Computed values

## Cu2HgIn2S5 in C2221, temperature: 300
HSE06 results
lattice thermal conductivity in its best direction at 300 K by the Boltzmann equation in HSE06: 2.54 W/(m K)
mean lattice thermal conductivity with one isotope of each element at 300 K by the Boltzmann equation in HSE06: 2.10 W/(m K)
share of the heat-carrying phonons' scattering that is by four-phonon collisions at 300 K by the Boltzmann equation in HSE06: 27.3 %
free path beyond which half of the heat is carried at 300 K by the Boltzmann equation in HSE06: 77.3 nm
lattice thermal conductivity along a at 300 K by the Boltzmann equation in HSE06: 1.48 W/(m K)
lattice thermal conductivity along b at 300 K by the Boltzmann equation in HSE06: 2.24 W/(m K)

## Dy2(CN2)3 in C2/m
rev-vdW-DF2 results
formation energy: -0.88 eV per atom

## VTaB₃ in No. 63
r²SCAN results
shear modulus: 224 GPa
Young's modulus: 536 GPa

## ErCsTe₂ in No. 194
PBEsol, with HSE06's band energies results
weighted hole mobility, the mobility times the density-of-states mass to the power 3/2: 70 cm²/(V s)
hole mobility in the basal plane, where the crystal is tetragonal, trigonal or hexagonal: 29 cm²/(V s)